First-principles data

formula & space group & system & functional & remark & result \\
\hline
Ru & P63/mmc & free-standing 1.07 nm thick (0001) film, 5 atomic layers, with 7.9 H atoms/nm² adsorbed in an ordered layer on the top face, 300 K, current along [11-20], by projection on atomic spheres & r2SCAN meta-GGA & - & fraction of the ballistic conductance carried by the adsorbed H atoms 0.1 %; G_layer/G_total (ballistic, layer 1 from the top) 24.3 %; G_layer/G_total (ballistic, layer 2 from the top) 15.8 %; G_layer/G_total (ballistic, layer 3 from the top) 16.6 %; G_layer/G_total (ballistic, layer 4 from the top) 18.0 %; G_layer/G_total (ballistic, layer 5 from the top) 25.3 % \\
CoSi (cobalt silicide) & #198 & free-standing 2.41 nm thick (100) film, 44 atomic planes, Co/Si-terminated top and bottom, each cut 0.87 Å above the next Co/Si plane, 300 K, J ∥ higher-σ in-plane <100> axis, site-projected within atomic spheres & r2SCAN meta-GGA & magnetic here, unlike the bulk, perhaps spuriously; functionals differ widely on its moments & relative contribution of atomic layer 37 from the top (cobalt) to the ballistic conductance 6.4 %; relative contribution of atomic layer 38 from the top (silicon) to the ballistic conductance 0.5 %; relative contribution of atomic layer 39 from the top (silicon) to the ballistic conductance 0.5 %; relative contribution of atomic layer 40 from the top (cobalt) to the ballistic conductance 6.5 %; relative contribution of atomic layer 41 from the top (cobalt) to the ballistic conductance 12.3 %; relative contribution of atomic layer 42 from the top (silicon) to the ballistic conductance 1.5 % \\
NiSi2 (nickel silicide) & #225 & free-standing 1.79 nm thick (100) film, 13 atomic planes, both outermost planes Si, [011] transport at 300 K, from projections onto atom-centered spheres & r2SCAN meta-GGA & - & relative contribution of atomic layer 1 from the top (silicon) to the ballistic conductance 14.0 %; relative contribution of atomic layer 2 from the top (nickel) to the ballistic conductance 11.9 %; relative contribution of atomic layer 3 from the top (silicon) to the ballistic conductance 4.3 %; relative contribution of atomic layer 4 from the top (nickel) to the ballistic conductance 7.6 %; relative contribution of atomic layer 5 from the top (silicon) to the ballistic conductance 4.0 %; relative contribution of atomic layer 6 from the top (nickel) to the ballistic conductance 6.3 % \\
MoP (molybdenum phosphide) & #187 & free-standing 0.8 nm thick (0001) film, thickness 5 atomic layers, two Mo-terminated surfaces, plus an ordered top-side O adlayer, areal density 5.5 at./nm², T = 300 K, I ∥ [11-20], resolved by atomic-sphere weights & r2SCAN meta-GGA & - & fraction of the ballistic conductance carried by the adsorbed O atoms 1.0 %; relative contribution of atomic layer 1 from the top (molybdenum) to the ballistic conductance 29.7 %; relative contribution of atomic layer 2 from the top (phosphorus) to the ballistic conductance 0.6 %; relative contribution of atomic layer 3 from the top (molybdenum) to the ballistic conductance 34.7 %; relative contribution of atomic layer 4 from the top (phosphorus) to the ballistic conductance 1.0 %; relative contribution of atomic layer 5 from the top (molybdenum) to the ballistic conductance 33.1 % \\
Al & #225 & free-standing 2.11 nm diameter [100] nanowire, 88-atom repeat unit, axial transport at 300 K, atomic-sphere projection & r2SCAN meta-GGA & the k-mesh may miscount a channel & proportion of the total ballistic conductance G_bal on atoms with reduced coordination 44.0 % \\
TiSi2 (titanium silicide) & #70 & free-standing 1.21 nm diameter [100] nanowire, bulk cell with a < b < c, repeat unit: Ti13Si26, 39 atoms, 300 K, transport direction: wire axis, site-projected in atomic spheres & r2SCAN meta-GGA & partly reconstructed from the ideal cut & proportion of the total ballistic conductance G_bal on atoms with reduced coordination 76.0 % \\
intermetallic CuAl2 & #140 & free-standing 3 nm thick (101) film, 48 atomic layers thick, Al surface and Cu subsurface layers 0.34 Å apart on each side before relaxation, [1-1-1] transport at 300 K, resolved by projection onto atom-centered spheres & r2SCAN meta-GGA & - & relative contribution of atomic layer 1 from the top (aluminum) to the ballistic conductance 1.5 %; relative contribution of atomic layer 2 from the top (copper) to the ballistic conductance 3.3 %; relative contribution of atomic layer 3 from the top (aluminum) to the ballistic conductance 1.3 %; relative contribution of atomic layer 4 from the top (aluminum) to the ballistic conductance 1.2 %; relative contribution of atomic layer 5 from the top (copper) to the ballistic conductance 3.2 %; relative contribution of atomic layer 6 from the top (aluminum) to the ballistic conductance 1.3 % \\
CoSi2 (cobalt silicide) & #225 & free-standing 1.64 nm diameter [100] nanowire, 90 atoms per unit cell, composition Co30Si60, T = 300 K, transport along the wire axis, projected onto atomic spheres & r2SCAN meta-GGA & partly reconstructed from the ideal cut; the k-mesh may miscount a channel & proportion of the total ballistic conductance G_bal on atoms with reduced coordination 50.0 % \\
intermetallic PtAl & #198 & free-standing 1.71 nm thick (100) film, film of 14 atomic layers, two mixed Al/Pt surfaces cut 0.92 Å above the underlying Al/Pt layer, current along the more poorly conducting in-plane <100> direction at 300 K, site-projected using atomic spheres & r2SCAN meta-GGA & - & fraction of the ballistic conductance carried by layer 7 from the top (Al/Pt) 4.4 %; fraction of the ballistic conductance carried by layer 8 from the top (Al/Pt) 4.6 %; fraction of the ballistic conductance carried by layer 9 from the top (Al/Pt) 5.4 %; fraction of the ballistic conductance carried by layer 10 from the top (Al/Pt) 6.1 %; fraction of the ballistic conductance carried by layer 11 from the top (Al/Pt) 8.1 %; fraction of the ballistic conductance carried by layer 12 from the top (Al/Pt) 7.2 % \\
Mo & #229 & free-standing 2.11 nm diameter [111] nanowire, 61-atom repeat unit, axial transport at 300 K, atomic-sphere projection & r2SCAN meta-GGA & the k-mesh may miscount a channel & proportion of the total ballistic conductance G_bal on atoms with reduced coordination 55.0 % \\
Os & #194 & free-standing 1.16 nm diameter [10-10] nanowire, 36-atom repeat unit, axial transport at 300 K, atomic-sphere projection & r2SCAN meta-GGA & magnetic here, unlike the bulk, perhaps spuriously; functionals differ widely on its moments & proportion of the total ballistic conductance G_bal on atoms with reduced coordination 74.0 % \\
Rh & #225 & free-standing 1.76 nm thick (111) film, 8 atomic planes, ordered array of 8 F adatoms per nm² on the upper surface, at 300 K, current flow in the [10-1] direction, resolved by projecting onto atom-centered spheres & r2SCAN meta-GGA & - & G_layer/G_total (ballistic, layer 6 from the top) 11.0 %; G_layer/G_total (ballistic, layer 7 from the top) 13.2 %; G_layer/G_total (ballistic, layer 8 from the top) 14.4 % \\